First-principles data

the reaction Si3H8* → SiH3SiH2SiH2* + H* on Co/Si-terminated CoSi(100) precovered with 2.6 acac per nm², 1.56 nm² cell, acac: acetylacetonate by r²SCAN+rVV10//rev-vdW-DF2 (remark: the same calculation in rev-vdW-DF2 missed its lab check on clean surfaces' barriers; the slab's lower magnetic state isn't used) → reverse activation barrier from the separately adsorbed products 0.84 eV, energy of the transition state relative to the gas-phase reactant -1.15 eV